DFT results

Formula, Symmetry, Theory, Result
EuNiGa6, P4/mmm, hybrid DFT (HSE06), lowest optical phonon at the zone centre (negative if imaginary) 64.37 cm⁻¹
Li₂LaSbTe₃S, Pm, AM05, hole mass (harmonic mean over directions) 0.325 m_e